First-principles data

ωB97M-V//ωB97X-D3(BJ) gives the gas-phase protolysis Co(EtCp)2 + CH3OH → Co(CH3O)(EtCp) + EtCpH (EtCpH: 1-ethylcyclopentadiene) (remark: this method missed its lab check on transition metals' reaction enthalpies) an enthalpy change from reactants to products at 298 K of 93.3 kJ/mol, a reaction Gibbs energy Δ_rG at 100 °C and 1 bar of 70.3 kJ/mol, a reaction Gibbs energy Δ_rG at 200 °C and 1 bar of 65.2 kJ/mol, a reaction Gibbs energy Δ_rG at 300 °C and 1 bar of 60.4 kJ/mol and a reaction Gibbs energy Δ_rG at 400 °C and 1 bar of 55.8 kJ/mol.